Zr6NiSi2 in P-62m by r2SCAN -> formation energy per atom -0.59 eV per atom
Sc2TiNi2 in P4/mbm by r2SCAN -> volume per atom 16.7 Å³/atom
CsCdGaF6 in Imma by r2SCAN -> E_hull 0.0 meV/atom, cohesive energy (E_coh) 3.95 eV per atom, theoretical density 4.72 g/cc
CuCd(AsO4)(OH) in Pnma by r2SCAN -> bulk modulus B_0 99 GPa